Computed values

| crystal | symmetry | system | theory | remark | principal ¹⁷⁷Hf hyperfine value (smallest in size) [MHz] | principal ¹⁷⁷Hf hyperfine value (middle in size) [MHz] | principal ¹⁷⁷Hf hyperfine value (largest in size) [MHz] |
|---|---|---|---|---|---|---|---|
| monoclinic hafnia | P2_1/c, No. 14 | Cu_{i} center, charge 0, spin 1/2, about C1 symmetry, nucleus: Hf with 7 O at 2.08 to 2.26 Å and 1 Cu at 2.70 Å, 2.7 Å from the atom with the most spin | HSE | hardly checked against measurements for such a metal; this charge is never the stable one; the orbital term is left out, and may be large; the isotropic part lacks core polarization | 4.25 | -6.40 | -8.92 |